Within r2SCAN+rVV10, a neutral Sn self-interstitial (Sn_i) in SnGeSe3 (P21/c) (40-atom supercell, elemental reference states) is found to have an energy of formation of 1.2 eV.
The (10-10) surface of Cu5Al (P-62m) (15.3 Å film) was studied in PBEsol, where its calculated band gap Eg equals 0.0 eV.
Within PBEsol, Al15AgNi2Co3 (Cm) is found to have a formation energy from the elements of -0.2 eV atom⁻¹.
Within r2SCAN+rVV10, the (10-11) facet of CaTiO3 (calcium titanate) (R-3) (4.4 Å slab) is found to have an ionization potential of 5.2 eV.
The (11-20) surface of In3GaPAs3 (P3m1) (10.5 Å film) was studied in HISS, where its calculated direct band gap equals 1.893 eV.
The (110) surface of Ca3Pd2Ag (P4/mmm) (5.0 Å film) was studied in HISS, where its work function φ equals 2.6 eV.
The (101) surface of Sr2Sb2Te (I4/mmm) (4.2 Å film) was studied in r2SCAN, where its E_vac − E_CBM equals 2.8 eV.
Within r2SCAN, Cu2Ca2SrBaN2 (Amm2) is found to have a θD^el of 294.8 K.